Computed values

HfO2 with the monoclinic P21/c structure and 12.5% cationic substitution by Sn, zero pressure, one Hf28Sn4O64 SQS / r²SCAN (remark: not checked against measurements) / ΔE relative to the polar Pca2_1 phase: -51.3 meV per formula unit
P42/nmc Hf0.5Zr0.5O2 containing 6.25 cation% Ge and non-compensating O vacancies on 1.56% of the O sublattice, zero pressure, one Hf15Zr15Ge2O63 SQS / HSE06 on r2SCAN+rVV10 geometries (remark: the same calculation in r2SCAN+rVV10 missed its lab check; the tetragonal cell is distorted, and is tetragonal only on average) / ΔE relative to the polar Pca2_1 phase: 2.6 meV per formula unit
P21/c-phase ZrO2 with 12.5% of the cation sites taken by Y and 6.25% of the anion sites taken by F, zero pressure, one Zr28Y4O60F4 SQS / r2SCAN+rVV10 (remark: not checked against measurements) / ΔE relative to the polar Pca2_1 phase: -26.3 meV per formula unit
non-polar orthorhombic (Pbcn) Hf0.5Zr0.5O2 with Al on 3.12% of the cation sites and F on 1.56% of the anion sites, stress-free, one quasi-random Zr16Hf15AlO63F cell / GGA-PBEsol (remark: not checked against measurements) / ΔE relative to the polar Pca2_1 phase: 74.2 meV per formula unit
Al-doped antipolar orthorhombic Pbca HfO2 with 12.5% Al on the cation sites and 3.12% charge-compensating O vacancies on the O sites, zero pressure, one Hf28Al4O62 SQS / r2SCAN+rVV10 (remark: not checked against measurements; a more distorted form of the stress-free polar phase is lower) / ΔE relative to the polar Pca2_1 phase: -3.7 meV per formula unit
ZrO2:Al (6.25 cat%) in the monoclinic P21/c phase with compensating V_O on 1.56% of sites, zero pressure, one Zr30Al2O63 SQS / GGA-PBEsol (remark: not checked against measurements) / ΔE relative to the polar Pca2_1 phase: -45.3 meV per formula unit
monoclinic (P21/c) HfO2:Si, 6.25% cation substitution, dopants in successive adjacent cation planes perpendicular to the polar phase's c direction, unstrained Hf30Si2O64 supercell / GGA-PBEsol (remark: not checked against measurements) / ΔE relative to the polar Pca2_1 phase: -46.8 meV per formula unit
Ni-doped antipolar orthorhombic Pbca ZrO2 with 3.12% Ni on the cation sites and 1.56% charge-compensating O vacancies on the O sites, zero pressure, one Zr31NiO63 SQS / r²SCAN (remark: not checked against measurements) / ΔE relative to the polar Pca2_1 phase: -1.5 meV per formula unit
ZrO2:Sb (6.25 cat%) in the monoclinic P21/c phase with compensating V_O on 1.56% of sites, zero pressure, one Zr30Sb2O63 SQS / r2SCAN+rVV10 (remark: not checked against measurements) / ΔE relative to the polar Pca2_1 phase: -19.0 meV per formula unit
non-polar Pbcn phase of Hf0.5Zr0.5O2 with 6.25% of the cations replaced by Ti, zero pressure, one Hf15Zr15Ti2O64 SQS / HSE06 on r2SCAN+rVV10 geometries (remark: not checked against measurements) / ΔE relative to the polar Pca2_1 phase: -1.7 meV per formula unit
tetragonal (P42/nmc) HfO2 co-doped with 6.25 at.% Ca and 6.25 at.% Mo (cation basis), zero pressure, one Hf28Ca2Mo2O64 SQS / r²SCAN (remark: the same calculation in r2SCAN+rVV10 missed its lab check; the tetragonal cell is distorted, and is tetragonal only on average) / ΔE relative to the polar Pca2_1 phase: 5.3 meV per formula unit
non-polar orthorhombic (Pbcn) HfO2 with Y on 6.25% of the cation sites and compensating vacancies on 1.56% of the O sites, with the dopants filling adjacent cation planes in turn, normal to the polar phase's b axis, unstrained Hf30Y2O63 supercell / HSE06 on r2SCAN+rVV10 geometries (remark: not checked against measurements) / ΔE relative to the polar Pca2_1 phase: 22.4 meV per formula unit
germanium-doped ZrO2, antipolar orthorhombic phase (Pbca), dopant concentration 3.12% of cation sites, zero pressure, one Zr31GeO64 SQS / DFT-LDA (remark: not checked against measurements) / ΔE relative to the polar Pca2_1 phase: -2.5 meV per formula unit
3.12 cat.% Ga + 3.12 cat.% Sc co-doped tetragonal Hf0.5Zr0.5O2 (P42/nmc) with compensating O vacancies on 1.56% of O sites, zero pressure, one Hf15Zr15GaScO63 SQS / HSE06 on r2SCAN+rVV10 geometries (remark: the same calculation in r2SCAN+rVV10 missed its lab check) / ΔE relative to the polar Pca2_1 phase: 24.3 meV per formula unit
Sb-doped antipolar orthorhombic Pbca HfO2 with 18.8% Sb on the cation sites and 4.69% charge-compensating O vacancies on the O sites, zero pressure, one Hf26Sb6O61 SQS / HSE06 on r2SCAN+rVV10 geometries (remark: not checked against measurements; a more distorted form of the stress-free antipolar phase is lower) / ΔE relative to the polar Pca2_1 phase: 27.2 meV per formula unit
3.12 cat.% La + 3.12 cat.% Ga co-doped tetragonal Hf0.5Zr0.5O2 (P42/nmc) with compensating O vacancies on 1.56% of O sites, zero pressure, one Hf15Zr15LaGaO63 SQS / r²SCAN (remark: the same calculation in r2SCAN+rVV10 missed its lab check) / ΔE relative to the polar Pca2_1 phase: 12.6 meV per formula unit
Er-doped antipolar orthorhombic Pbca ZrO2 with 6.25% Er on the cation sites and 1.56% charge-compensating O vacancies on the O sites, zero pressure, one Zr30Er2O63 SQS / GGA-PBEsol (remark: not checked against measurements) / ΔE relative to the polar Pca2_1 phase: -6.9 meV per formula unit
Pbcn HfO2 with Sn on 3.12% of cation sites and uncompensated O vacancies on 1.56% of O sites, zero pressure, one Hf31SnO63 SQS / r2SCAN+rVV10 (remark: not checked against measurements) / ΔE relative to the polar Pca2_1 phase: 65.9 meV per formula unit
Be-doped antipolar orthorhombic Pbca Hf0.5Zr0.5O2 with 3.12% Be on the cation sites and 1.56% charge-compensating O vacancies on the O sites, zero pressure, one Zr16Hf15BeO63 SQS / HSE06 on r2SCAN+rVV10 geometries (remark: not checked against measurements) / ΔE relative to the polar Pca2_1 phase: 0.6 meV per formula unit
ZrO2 + 3.12 at.% Al + 3.12 at.% Ta (cation basis), orthorhombic Pbca, antipolar, zero pressure, one Zr30AlTaO64 SQS / r2SCAN+rVV10 (remark: not checked against measurements) / ΔE relative to the polar Pca2_1 phase: -7.8 meV per formula unit
antipolar Pbca ZrO2 co-doped with 6.25% Sc on the cation sublattice and 3.12% F on the anion sublattice, zero pressure, one Zr30Sc2O62F2 SQS / DFT-LDA (remark: not checked against measurements) / ΔE relative to the polar Pca2_1 phase: -12.1 meV per formula unit
ZrO2:Er (18.8 cat%) in the monoclinic P21/c phase with compensating V_O on 4.69% of sites, zero pressure, one Zr26Er6O61 SQS / HSE06 on r2SCAN+rVV10 geometries (remark: not checked against measurements; the polar phase is strongly distorted; a more distorted form of the stress-free polar phase is lower) / ΔE relative to the polar Pca2_1 phase: -37.6 meV per formula unit
monoclinic P21/c Hf0.25Zr0.75O2 with uncompensated V_O on 3.12% of the O sites, zero pressure, one Zr24Hf8O62 SQS / GGA-PBEsol (remark: not checked against measurements) / ΔE relative to the polar Pca2_1 phase: -45.3 meV per formula unit
tetragonal (P42/nmc) Hf0.5Zr0.5O2 with Lu on 3.12% of the cation sites and Ta on 3.12% of the cation sites, stress-free, one quasi-random Hf15Zr15LuTaO64 cell / DFT-LDA (remark: the same calculation in r2SCAN+rVV10 missed its lab check) / ΔE relative to the polar Pca2_1 phase: 38.0 meV per formula unit
tetragonal (P42/nmc) HfO2 with La on 6.25% of the cation sites and Nb on 6.25% of the cation sites, stress-free, one quasi-random Hf28La2Nb2O64 cell / r²SCAN (remark: the same calculation in r2SCAN+rVV10 missed its lab check; the tetragonal cell is distorted, and is tetragonal only on average) / ΔE relative to the polar Pca2_1 phase: 37.5 meV per formula unit
Y/Ce co-doped Hf0.5Zr0.5O2 (6.25/3.12 cat.%, antipolar o-phase, Pbca) with 1.56% of its O sites vacant for charge balance, zero pressure, one Zr15Hf14Y2CeO63 SQS / HSE06 on r2SCAN+rVV10 geometries (remark: not checked against measurements) / ΔE relative to the polar Pca2_1 phase: -2.4 meV per formula unit
antipolar orthorhombic (Pbca) HfO2 with Zr on 50% of the cation sites, with the dopants filling adjacent cation planes in turn, normal to the polar phase's c axis, unstrained Hf16Zr16O64 supercell / r²SCAN (remark: not checked against measurements) / ΔE relative to the polar Pca2_1 phase: -13.0 meV per formula unit
P21/c HfO2 doped with 25% Zr on cation sites, the dopants filling adjacent cation planes in turn perpendicular to the b axis of the polar phase, unstrained Hf24Zr8O64 supercell / GGA-PBEsol (remark: not checked against measurements) / ΔE relative to the polar Pca2_1 phase: -58.4 meV per formula unit
ZrO2 with the monoclinic P21/c structure and 3.12% cationic substitution by Ce, zero pressure, one Zr31CeO64 SQS / GGA-PBEsol (remark: not checked against measurements) / ΔE relative to the polar Pca2_1 phase: -46.3 meV per formula unit
antipolar orthorhombic (Pbca) HfO2 with Zr on 75% of the cation sites, with the dopants filling adjacent cation planes in turn, normal to the polar phase's c axis, unstrained Zr24Hf8O64 supercell / r²SCAN (remark: not checked against measurements) / ΔE relative to the polar Pca2_1 phase: -11.5 meV per formula unit
tetragonal (P42/nmc) ZrO2 with Ga on 3.12% of the cation sites and F on 1.56% of the anion sites, stress-free, one quasi-random Zr31GaO63F cell / r2SCAN+rVV10 (remark: this method missed its lab check) / ΔE relative to the polar Pca2_1 phase: 15.5 meV per formula unit
non-polar orthorhombic (Pbcn) Hf0.5Zr0.5O2, stress-free, one quasi-random Hf16Zr16O64 cell / r2SCAN+rVV10 (remark: not checked against measurements) / ΔE relative to the polar Pca2_1 phase: 88.3 meV per formula unit